Computed values

- SrCo2O3 [Cmmm]: DFT-PBEsol (remark: doubtful) maximum spin magnetic moment on a single atom 1.161 Bohr magnetons
- Ti2CrMn2Fe [C2/m]: MACE-MPA-0 (machine-learned potential) bulk modulus K 176 GPa